RPBE run on diffusion of the N vacancy along the (10-12) twin boundary in WC-type TaN (remark: not checked against measurements) finished: segregation energy of the defect from the TaN lattice interior (negative = trapped at the boundary) = -1.72 eV
CCSD(T)//PBE0-D3(BJ) run on the gas-phase reaction Sr(OiPr)2 → Sr(OH)(OiPr) + propene (remark: not checked against measurements) finished: one-step enthalpic barrier at 298 K = 256.8 kJ/mol
LC-ωPBE-D3(BJ)/SMD//B3LYP-D4 with no outer waters run on the aqueous conversion of [CrF3(H2O)]⁻ (square planar, quintet) to [CrF3(H2O)2]⁻ (square pyramidal, quintet), balanced by liquid water (remark: not checked against measurements) finished: standard Gibbs free energy change at 25 °C = 8.8 kJ/mol
HSE06 on r2SCAN geometries run on low-density amorphous structure of InGaZnO₄ at 5.53 grams per cubic centimetre, Zn atom (with a share of the trapped electrons; neighbours O at 1.95 Å; H at 1.67 Å; nearest metal In at 2.56 Å; 1.22 Å from the defect) at an O vacancy holding one H (charge -1; as H on metal; the missing O was bonded to 1 In and 2 Zn; nearest metals Zn at 1.2 Å, In at 1.9 Å, Zn at 2.1 Å, Ga at 3.1 Å and Zn at 3.7 Å) (remark: such values missed their lab check; a learned potential made the glass; metals trap two of the electrons, and in HSE06 such forms are almost never as stable as charge +1; includes a lasting rearrangement of the glass) finished: ⁶⁷Zn NQCC (C_Q) = 41.9 MHz, EFG asymmetry parameter η = 0.10
r2SCAN meta-GGA run on 12.5 cat.% Gd + 6.25 cat.% Si co-doped tetragonal Hf₀.₅Zr₀.₅O₂ (P42/nmc) with compensating O vacancies on 3.12% of O sites, cell and ions relaxed to zero stress, single Hf₁₃Zr₁₃Gd₄Si₂O₆₂ SQS cell (remark: the same calculation in r2SCAN+rVV10 missed its lab check; a more distorted form of the stress-free polar phase is lower; the tetragonal cell is distorted, and is tetragonal only on average) finished: energy difference from the polar Pca2_1 phase, E − E(Pca2_1) = -54.1 meV per formula unit
scalar-relativistic Hartree-Fock run on an isolated pair of neutral K and Bi atoms, lowest electronic state found, head-on collision, by centre-of-mass energy (remark: not checked against measurements; lacks spin-orbit coupling, which matters here) finished: distance of closest approach r0 at E = 1 eV = 2.696 angstrom, distance of closest approach r0 at E = 3 eV = 2.353 angstrom, distance of closest approach r0 at E = 10 eV = 1.906 angstrom, distance of closest approach r0 at E = 30 eV = 1.549 angstrom, distance of closest approach r0 at E = 100 eV = 1.198 angstrom
DD-RSH-CAM run on zincblende CdS, interstitial Ru atom finished: nearest-neighbor Ru-S distance (charge state +3) = 2.40 angstrom, nearest-neighbor Ru-S distance (charge state +2) = 2.41 angstrom, nearest-neighbor Ru-S distance (charge state +1) = 2.56 angstrom
rev-vdW-DF2 run on Ru(CH2C(CH)CH2)(CO)3 adsorbed on Ru(0001) (remark: a ligand is bound by another atom than usual) finished: longest carbon-oxygen bond length in the adsorbate = 1.25 angstrom, d(Ru–O) in the adsorbate = 2.29 angstrom